Calculated properties

According to LAK on r2SCAN geometries, an O atom (bonded to 3 Ga; 2.68 Å from the defect) at interstitial H (charge -1; as H on metal; nearest metals Ga at 1.6 Å, Ga at 2.0 Å, Ga at 2.7 Å, Ga at 2.9 Å and Ga at 2.9 Å) in amorphous Ga2O3 (remark: such values missed their lab check; a learned potential made the glass; usually not the lowest form at this charge) has a NQCC C_Q for ¹⁷O of 5.14 MHz.
At the r2SCAN with a full core hole level, a random O atom in amorphous In-Ga-Zn oxide (In:Ga:Zn = 3:1:1) (defect-free) (remark: such values missed their lab check; a learned potential made the glass) shows an O K-edge XAS onset energy averaged over 64 sites (at a cross section of 0.25 Mb, broadened by 1 eV, aligned to the experimental ZnO peak) of 531.82 eV, a 64-site minimum of the O K-shell photoabsorption threshold Eth (0.25 Mb crossing, 1 eV smearing, calibrated to the experimental ZnO peak position) of 530.67 eV, a 64-site maximum of the O K-shell photoabsorption threshold Eth (0.25 Mb crossing, 1 eV smearing, calibrated to the experimental ZnO peak position) of 532.84 eV, a 1σ scatter of the O K-edge XAS onset over 64 sites of 0.41 eV, an average O K-edge XAS onset for the 15 atoms with 2 In and 1 Ga nearest neighbors (σ_abs = 0.25 Mb, 1 eV broadening, calibrated against the measured peak of ZnO) of 531.90 eV and an onset energy E_onset of the O K absorption edge at 0.25 Mb (average of the 7 sites with a first coordination shell of 2 In, 1 Ga and 1 Zn, 1 eV broadening, calibrated against the measured ZnO peak) of 532.10 eV.
According to harmonic transition-state theory on optB88-vdW//rev-vdW-DF2, the reaction AlH(CH3)2* → Al(CH3)2* + H* on Al/Ir-terminated IrAl(110) precovered with 9.8 F per nm² (1.02 nm² cell) (remark: the same calculation in rev-vdW-DF2 missed its lab check on clean surfaces' barriers; the surface itself rearranges; an adsorbed state may be short-lived; the layer has a lower arrangement that the search missed; the saddle has no imaginary mode on a rigid slab; the layer rearranges into a higher form than its reference, and a lower one may exist; the search may have missed a lower arrangement of the layer; may include a further rebuilding of the surface) has a log10 of the reverse reaction rate per site in s⁻¹ at unit coverages and 300 °C of 7.6.
At the LC-ωPBE-D3(BJ)/SMD//B3LYP-D4 level, the breaking of the In-N bond in a cluster model of InN, InF2(H2O)-NHIn(OH)2(H2O), on reaction with OH⁻ in the aqueous phase (3 additional explicit water molecules, 1 M etchant, hydrolysis) (remark: this method missed its lab check; includes the metal's uptake of water; the metal may hold too few waters; forms with a further bridge, which can be much lower, were left out) shows a free energy of the pre-reaction complex with respect to the isolated reactants at 25 °C of -61.8 kJ/mol, a transition-state Gibbs energy with respect to the separated reactants (In–N scission, 25 °C) of 4.3 kJ/mol and a relative free energy of the product complex (PC) at 25 °C, with the sum of the isolated reactants set to zero of -72.9 kJ/mol.
According to r2SCAN ΔSCF on r2SCAN+rVV10 geometries, a surface Sn atom (bonded to 5 O, and to O of the adsorbate; 1.9 Å below the adsorbate-free surface's top heavy atom) beside the adsorbed product of the step OH* + EtOH → OEt* + H2O on hydroxylated rutile SnO2(110) slab, 4.7 terminal OH and 4.7 μ-OH per nm² (adsorption density 0.78 nm⁻²) (remark: its lab check passed, but had no case like this; its calibration, in a metal, may not carry over; the product may have lower forms) has a BE(Sn 3d5/2) relative to E_vac of the surface prior to adsorption (single-line experimental calibration) of 492.12 eV.
According to rev-vdW-DF2//r2SCAN+rVV10, the reaction O-H* + WF6 → O-WF5* + HF (first ligand exchange) on chlorinated α-Al2O3(0001) (terminal Cl density 5.1 nm⁻², bridging OH density 5.1 nm⁻²) (lateral cell size 1.37 nm²) (remark: not checked against measurements) has a final-state energy with the by-product desorbed, referenced to the isolated reactants (best site found) of 1.46 eV.
According to a collision-limit estimate on PBE0-D3(BJ), the gas-phase reaction HfEt(OMe)3 → Hf(OMe)3 + Et (remark: not checked against measurements) has a log10 k∞ (s⁻¹), upper bound, 200 °C of -11.4, a log10 k∞ (s⁻¹), upper bound, 300 °C of -5.9 and a log10 k∞ (s⁻¹), upper bound, 400 °C of -2.0.
According to PBE0-D3(BJ)//ωB97X-D3(BJ), the gas-phase reaction e + SbH2(NiPr2) → NiPr2⁺ + SbH2⁻ + e (ion-pair formation, rearranged cation) (remark: not checked against measurements) has a thermochemical threshold at 0 K of 5.22 eV.
According to r2SCAN+rVV10//rev-vdW-DF2, the reaction Ir(C2H4)2(acac)* → Ir(C2H4)2* + acac* on Ir(111) precovered with 5.6 CO per nm² (1.61 nm² cell, acac: acetylacetonate) (remark: the same calculation in rev-vdW-DF2 missed its lab check on clean surfaces' barriers; DFT didn't follow the whole path) has an ETS − EIS, with the adsorbed reactant as initial state of 0.67 eV and a TS energy vs. gas-phase reactant of -1.58 eV.
According to PBEsol, WC [P-6m2] (WC-type structure, in tension along [2-1-13], other stresses relaxed) has a σ_true at 1% tensile strain of 7.20 GPa, a σ_true at 2.5% tensile strain of 17.2 GPa, a σ_true at 5% tensile strain of 31.6 GPa, a σ_true at 7.5% tensile strain of 43.0 GPa, a σ_true at 10% tensile strain of 51.5 GPa and a σ_true at 12.5% tensile strain of 57.6 GPa.
According to PBEsol, anion-substituted WZ Zn0.67Mg0.33O ([S] = 8.33% of anions) (zero external stress, random alloy modelled by one Zn32Mg16O44S4 SQS) (remark: not checked against measurements) has a cell parameter a of 3.287 Å and a cell length c of 5.261 Å.
According to r2SCAN molecular dynamics, the recoil ejection of MoH2 from the surface of H-modified Mo(110) (28.6 H nm⁻² added to the bare surface) (kick along the outward normal to the group MoH2 as a whole, which has 6 Mo-Mo and 5 Mo-H bonds to the surface and whose Mo lies 1.59 Å below the highest atom, 0.84 nm² cell at 0 K, one trajectory after a recoil of 6.639 eV, the departing fragment being the kicked atoms with any ligands that hung on them, less any that have broken away) has a surface-ward force on the departing fragment at 16.19 fs of 2.55 eV/Å, a surface-ward force on the departing fragment at 31.59 fs of 2.89 eV/Å, a surface-ward force on the departing fragment at 49.19 fs of 2.98 eV/Å, a surface-ward force on the departing fragment at 73.39 fs of 1.84 eV/Å, a surface-ward force on the departing fragment at 104.42 fs of 1.22 eV/Å and a surface-ward force on the departing fragment at 145.54 fs of 1.09 eV/Å.
At the PBEsol level, the Mo impurity on the (110) surface of W (tungsten) [Im-3m] (surface: vicinal (5 4 -1), unreconstructed, step direction: [1-11], terrace width: 11.6 Å, coverage: 1 Mo per 8.2 Å of step, site: step-attached adatom) (remark: converged only to about 0.04 eV) shows a work function change relative to the clean surface of -0.17 eV.
According to r2SCAN, an In atom (bonded to 5 O; 3.35 Å from the defect) at an O vacancy holding one H (charge +1; as H on metal; the missing O was bonded to 4 Zn; nearest metals Zn at 1.9 Å, Zn at 2.0 Å, Zn at 2.2 Å, Zn at 2.3 Å and Zn at 2.7 Å) in amorphous indium zinc oxide with an atomic In:Zn ratio of 1:5 (remark: such values missed their lab check, which had only other elements; a learned potential made the glass) has a ¹¹⁵In quadrupolar coupling constant C_Q of -159 MHz and a η (EFG) of 0.78.
At the LAK on r2SCAN geometries level, an In atom (bonded to 5 O; 3.49 Å from the defect) at interstitial H (charge -1; as H on metal; nearest metals Ga at 1.6 Å, In at 2.3 Å, In at 3.0 Å, Ga at 3.4 Å and In at 3.5 Å) in amorphous indium gallium oxide with an atomic In:Ga ratio of 3:1 (remark: such values missed their lab check, which had only other elements; a learned potential made the glass; usually not the lowest form at this charge; includes a lasting rearrangement of the glass) shows a ¹¹⁵In quadrupolar coupling constant C_Q of -248 MHz.
At the G0W0@ωB97X-D3(BJ)//ωB97X-D3(BJ) level, gaseous ZrCl(OH) (name: chloro(hydroxo)zirconium) (remark: not checked against measurements; a ground state's spin is unsure) shows an EB of occupied level 7 (numbered from the HOMO, degenerate levels grouped) of 23.8 eV, an EB of occupied level 8 (numbered from the HOMO, degenerate levels grouped) of 30.1 eV, an EB of occupied level 9 (numbered from the HOMO, degenerate levels grouped) of 36.5 eV and an EB of occupied level 10 (numbered from the HOMO, degenerate levels grouped) of 37.6 eV.
According to B2GP-PLYP-D3(BJ)//ωB97X-D3(BJ), the gas-phase ion-pair formation e⁻ + MgCp(OSiMe3) → Mg(OSiMe3)⁺ (rearranged) + Cp⁻ + e⁻ (remark: not checked against measurements) has a thermochemical threshold at 0 K of 8.82 eV.
According to ωB97M-V//ωB97X-D3(BJ), the gas-phase ligand-exchange reaction Mo(CH2CHCH2)4 + SiH2Cl2 → Mo(CH2CHCH2)3Cl + SiH2ClCH2CHCH2 (remark: not checked against measurements) has a 298 K reaction enthalpy of 19.9 kJ/mol, a reaction Gibbs energy ΔrG at 100 °C and 1 bar of -4.2 kJ/mol, a reaction Gibbs energy ΔrG at 200 °C and 1 bar of -9.6 kJ/mol, a reaction Gibbs energy ΔrG at 300 °C and 1 bar of -14.9 kJ/mol and a reaction Gibbs energy ΔrG at 400 °C and 1 bar of -20.0 kJ/mol.
According to r2SCAN+rVV10 on rescaled rev-vdW-DF2 geometries, Cu(110) with one Cu atom 2.5 Å below the surface replaced by Zr (remark: the same calculation in rev-vdW-DF2 missed its lab check on pure metals) has a substitution energy of Zr for Cu relative to bulk Zr and bulk Cu of 0.34 eV and a ΔE_seg (this site minus the equivalent site at 3.7 Å depth) of -0.31 eV.
At the HSE06 at r2SCAN's lattice level, a missing Al atom complexed with a H interstitial (v(Al)–H(i)) in AlAs (aluminum arsenide) (charge -2, C3v symmetry, local vibrational mode: the highest of 2, mainly a stretch of As-H) shows a harmonic vibrational frequency (64-site supercell, single k-point) of 2181 cm-1.
At the LAK on r2SCAN geometries level, an H atom (neighbours Zn at 1.73 Å (which has 3 O), Zn at 1.74 Å (3 O), Zn at 1.95 Å (3 O); nearest O at 2.74 and 2.81 Å) at an O vacancy holding two H (charge 0; as two H on metals; the missing O was bonded to 4 Zn; nearest metals Zn at 1.9 Å, Zn at 1.9 Å, Zn at 1.9 Å, Zn at 2.2 Å and Ga at 3.5 Å) in amorphous In-Ga-Zn oxide (In:Ga:Zn = 5:1:6) (remark: such values missed their lab check, which had only other elements; a learned potential made the glass) shows a ²H quadrupole coupling C_Q (eQV_zz/h) of -0.043 MHz and a η (EFG) of 0.65.
At the HSE06 level, a Nb atom occupying an In lattice site (Nb(In)) in InAl3As4 [P-43m] (chemically ordered alloy) (remark: less sure for a partly filled d or f shell) shows a (+/0) defect level above the top of the valence band of 0.61 eV and a donor ionization energy (+/0) of 1.54 eV.
At the r2SCAN level, ZrO2 [P42/nmc] (tetragonal structure, in tension along [110], other stresses relaxed) (remark: past the first instability in r2SCAN) shows a transverse strain ε_[001] under an applied tensile strain of 5% of -0.4 %, a transverse strain ε_[001] under an applied tensile strain of 7.5% of -0.2 %, a transverse strain ε_[001] under an applied tensile strain of 10% of 0.0 %, a transverse strain ε_[001] under an applied tensile strain of 12.5% of 0.4 %, a transverse strain ε_[001] under an applied tensile strain of 15% of 0.9 % and a transverse strain ε_[001] under an applied tensile strain of 17.5% of 1.5 %.
At the r2SCAN level, diffusion of the interstitial N along the coherent interface of C54 TiSi2(001) with O-terminated α-quartz SiO2(0001) (matched at 1:1 surface cells, rotated by 0.1°, SiO2 strained by -2.9% and -3.4%, with a the shortest axis and c the longest) (remark: this method missed its lab check; an idealized interface) shows a segregation energy relative to the same defect in bulk TiSi2 (negative = favourable) of -2.42 eV.
According to ωB97X-D3(BJ), gaseous RuBrCl3 (remark: a ground state's spin is unsure) has a molecular dipole moment of 0.18 D.
At the binary-encounter-Bethe (BEB) theory on G0W0 levels//ωB97X-D3(BJ) level, gaseous GaEt2 (name: diethylgallium) (remark: not checked against measurements) shows a k_ion (Maxwellian electrons, kBT = 2 eV) of 8.6e-16 m³/s, a k_ion (Maxwellian electrons, kBT = 3 eV) of 5e-15 m³/s, a k_ion (Maxwellian electrons, kBT = 5 eV) of 2.6e-14 m³/s and a k_ion (Maxwellian electrons, kBT = 10 eV) of 1.2e-13 m³/s.
At the r2SCAN+rVV10 level, the surface of amorphous InGaZnO4, initially clean, with HBr adsorbed at an areal density of 7.7 nm⁻² (A = 1.16 nm² per surface cell) (remark: a rebuilt layer, which a real surface needn't reach; one patch of a glass that a learned potential made) shows a pre-modification mean Bader charge of surface In that becomes bonded to 1 added Br of 1.92 e, a mean QTAIM (Bader) atomic charge of surface In in the modified surface, 1 added Br attached of 1.81 e, a mean d(In–O) of intact back bonds, pre-modification, surface In receiving 1 added Br of 2.097 Å and a mean In–O back-bond length after modification, intact back bonds of surface In bonded to 1 added Br of 2.078 Å.
At the r2SCAN on HSE06 geometries level, a Si atom occupying a Hf lattice site complexed with a W atom occupying a Hf lattice site (Si(Hf)–W(Hf)) in HfZrO4 (HZO) [Pc] (polar orthorhombic phase, Hf and Zr in alternate (001) planes, charge -1, spin 3/2, about C1 symmetry, nucleus: W with 6 O at 2.06 to 2.18 Å, part of the defect and with the most spin) (remark: transition-metal guests' couplings missed their lab check; the orbital term is left out, and may be large; the isotropic part lacks core polarization; in a test radical the isotropic part was over 25% off the all-electron value) shows an axial hyperfine parameter b for ¹⁸³W (with A∥ = a + 2b) of 2.51 MHz.
At the harmonic transition-state theory on rev-vdW-DF2 level, the reaction Si3H8* → SiH3SiH2SiH2* + H* on Ru/Si-terminated CsCl-type RuSi(110) precovered with 3.1 PF3 per nm² (0.97 nm² cell) (remark: this method missed its lab check on clean surfaces' barriers; an adsorbate has partly split; it may split as it lands) shows a log10 kf(200 °C) in s⁻¹ of 13.0, a log10 kf(300 °C) in s⁻¹ of 12.8 and a log10 kf(400 °C) in s⁻¹ of 12.7.
At the ωB97M-V/C-PCM//B3LYP-D4 level, the aqueous cleavage of the Al-O bond of Al(OH)F(H2O)-OAl(OH)2(H2O) (a cluster model of Al2O3) by water (3 further explicit waters, in pure water, hydrolysis) (remark: this method missed its lab check; the metal has fewer neighbors than in many solids, so may react far more easily than its film; the metal may hold too few waters; ωB97M-V's barriers on metals are below measured ones; forms with a further bridge, which can be much lower, were left out) shows a ΔG‡(25 °C, largest rise from reactants or any earlier minimum) of 49.3 kJ/mol and a log10 of the Eyring rate constant per bond (s⁻¹) in pure water at 25 °C of 4.2.
At the DD-RSH-CAM level, a Ti atom occupying a Bi lattice site (Ti(Bi)) in rhombohedral bismuth telluride shows a shortest Ti–Te separation, defect charge 0 of 2.88 Å, a Ti dopant offset from the lattice site at q = 0 of 0.25 Å, a shortest Ti–Te separation, defect charge -1 of 2.98 Å and a Ti dopant offset from the lattice site at q = -1 of 0.19 Å.
According to LAK on r2SCAN geometries, an O atom (bonded to 4 In; 3.75 Å from the defect) at interstitial H (charge +1; as a hydroxyl; nearest metals In at 2.5 Å, In at 2.6 Å, In at 2.7 Å, In at 2.8 Å and In at 2.9 Å) in amorphous In2O3 (a-In2O3) (remark: such values missed their lab check; a learned potential made the glass) has a NQCC C_Q for ¹⁷O of 3.00 MHz.